PBEsol run on Pd6Y2B (R-3m), (0001) surface, 18.5 Å thick finished: electron work function = 4.37 eV
r²SCAN run on NiCo3 (P63/mmc), (0001) surface, 7.9 Å thick (remark: doubtful: it includes the strain energy of another functional's geometry) finished: surface energy per unit area = 2.32 J m⁻²
r2SCAN+rVV10 run on silver monochloride (R3m), Se at the Cl position (site 2 of 4), sublattice concentration 1/16 (remark: doubtful: it includes the strain energy of another functional's geometry) finished: substitutional energy = 1.31 eV
HSE06 run on Os2B3 (P63/mmc), (10-10) surface, 10.1 Å thick (remark: doubtful: it includes the strain energy of another functional's geometry) finished: surface energy per unit area = 2.87 J m⁻²
PBEsol run on VTiC (R3m) finished: N(E) within ~0.2 eV of EF = 0.850 states/eV per atom, Fermi-surface average of vF = 2.770 10⁵ m/s
HSE06 run on AuTi6As2 (P-62m), (10-10) surface, 6.1 Å thick finished: calculated band gap Eg = 0.00 eV
PBEsol run on Ge2Sn2SeSTe2 (Pm) finished: volume = 25.8 A^3/atom
HSE06 run on Pb4SnSe2Te3 (C2/m), Bi substituting for Te (site 2 of 2), 1 in 9 finished: calculated occupied-unoccupied gap = 0.000 eV
MACE-MPA-0 (machine-learned potential) run on Ni2RuMgC (P4/mmm), Fe at the Ru position, sublattice concentration 1/6 finished: substitutional energy = 0.03 eV
r²SCAN run on ZrHf2Al4C6 (R-3m), neutral interstitial H, vs. pure elements, 52 atoms/cell finished: formation energy = -0.12 eV
HSE06 run on In2ZnPd2 (P4/mbm), (100) surface, 10.3 Å thick finished: N(E) within ~0.2 eV of EF = 0.358 states/eV per atom
HSE03 run on Cd2OSe (Pnma) finished: calculated band gap Eg = 0.27 eV
PBEsol run on Ge2Si3C3 (Pm), neutral Ge vacancy (site 1 of 2), 32-atom cell, from the pure elements finished: formation energy = 0.03 eV
LDA run on Pt5MgAs (P4/mmm) finished: N(E) within ~0.4 eV of EF = 0.446 states/eV per atom
HSE06 run on PtCuSr3O6 (C2/c), Cr at the Pt position, sublattice concentration 1/4 (remark: not the ground state) finished: calculated occupied-unoccupied gap = 2.304 eV, total spin moment ms of the cell = 6 Bohr magnetons, maximum site-projected spin moment = 1.778 Bohr magnetons
r²SCAN run on Al2Ga5Sb7 (I-4m2), Te at the Sb position (site 4 of 4), sublattice concentration 1/14 finished: calculated widest DOS gap near the Fermi level EF = 0.652 eV, calculated occupied-unoccupied gap = 0.000 eV
PBEsol run on AgYbSe2 (P212121), Hg at the Ag position, sublattice concentration 1/8 (remark: doubtful: two programs disagree under PBEsol) finished: N(E) within ~0.4 eV of EF = 3.096 states/eV per atom
r²SCAN run on NiCu3Cs4As4 (P1) finished: average bond length from Ni to its 5 closest atoms = 2.374 angstrom
r2SCAN+D4 run on In6PAs5 (R3), neutral interstitial Cu, vs. pure elements, 24 atoms/cell finished: formation energy = 1.89 eV
HSE06 run on Cs2NaNbOF5 (I4mm), neutral F vacancy (next to 1 Na and 1 Nb), 30-atom cell, from the pure elements (remark: doubtful: it includes the strain energy of another functional's geometry) finished: formation energy = 6.32 eV
PBEsol run on RhSrBaO3 (C2/m), N at the O position (site 2 of 3), sublattice concentration 1/18 finished: N(E) within ~0.4 eV of EF = 0.495 states/eV per atom
PBEsol run on NiVSi (Pnma), (010) surface, 5.3 Å thick (remark: doubtful) finished: net magnetization = 0.24 μB/atom
MACE-MPA-0 (machine-learned potential) run on TiVS4 (I41md) finished: heat of formation = -0.93 eV/atom
r2SCAN+D3(BJ)+SOC run on IrRh4Al5 (P4/mmm), (101) surface, 11.7 Å film (remark: doubtful: it includes the strain energy of another functional's geometry) finished: surface energy per unit area = 3.22 J m⁻²
PBEsol run on USb (Pm-3m) finished: a = 3.666 angstrom
PBEsol run on La2IrNi4Sb3 (P-4m2), Sn substituting for Sb (4-fold site), 8.33% Sn finished: N(E) within ~0.4 eV of EF = 0.878 states/eV per atom
r2SCAN-L run on Ti2WNbO8 (Cmm2) finished: N(E) within ~0.4 eV of EF = 0.434 states/eV per atom
PET-OMAD-S (machine-learned potential) run on chalcopyrite cadmium germanium diarsenide, Li at the Cd position, sublattice concentration 1/8 finished: substitutional energy = -0.47 eV
HSE06 run on α-yttrium sulfofluoride, (100) surface, 14.9 Å thick finished: conduction band minimum below the vacuum level = 3.56 eV
HSE06 run on ordered Hf0.5Zr0.5Sb0.5As0.5 (P-6m2), (11-20) surface, 7.7 Å thick finished: electron work function = 4.06 eV
HSE06 run on In5NAs4 (I-4), Cd at the In position (next to 4 As), sublattice concentration 1/20 finished: substitutional energy = 1.24 eV
HSE12 run on HgCd5Se6 (P31m), Au at the Cd position (site 2 of 2), sublattice concentration 1/15 finished: maximum site-projected spin moment = 0.210 Bohr magnetons